Calculated properties

Crystal  Space group  Case  Theory  Remark  Substitution energy [eV]
NbCo4Ni  No. 216  W(Nb) center, 1 out of 4  WC  doubtful: it includes the strain energy of another functional's geometry  0.92
In3Ga2Sb5  No. 22  Sn(Sb) center (site 3 of 3), 1 out of 15  r2SCAN  -  0.92
Ta2NbMo2S10  P1  I substituting for S (site 5 of 10), 1 in 20  r²SCAN+D3(BJ)  -  0.54
Nb2Mo2S5Se3  P1  Te substituting for Se (site 1 of 3), 1 in 6  rVV10  -  0.67
AgCuHgGeS4  No. 82  As(S) center, 1 out of 16  PBEsol  -  1.13
HgMgSeTe  No. 160  In(Hg) center, 1 out of 7  PBEsol  doubtful  -0.30
NaAuGe  Imm2  Pd substituting for Au, 1 in 8  rVV10  doubtful: it includes the strain energy of another functional's geometry  0.13
rock-salt InSe  No. 225  Li(In) center, 1 out of 16  r2SCAN  -  -1.72
Bi2Ge3O9  No. 176  Sc(Bi) center, 1 out of 4  r2SCAN  -  -4.99
MgAl2O4 spinel  -  Zn(Al) center, 1 out of 16  PBEsol  -  6.09
Ti2Rh6B  No. 225  Zr(Ti) center, 1 out of 8  r²SCAN+SOC  -  -0.59
Mg3Cd3S5Se  No. 6  Al(Mg) center (site 3 of 3), 1 out of 6  PBEsol  -  1.95